the reaction NH2* → NH* + H* on Ru/Si-terminated CsCl-type RuSi(110) precovered with 14.4 Si per nm², 0.97 nm² cell | rev-vdW-DF2 | d_TS(N-H), breaking bond: 1.44 angstrom | TS imaginary mode frequency with a frozen slab (absolute value): 1193 cm⁻¹ | q_ads(TS), net Bader charge: -1.33 e | zero-point energy correction to the forward activation energy: -0.13 eV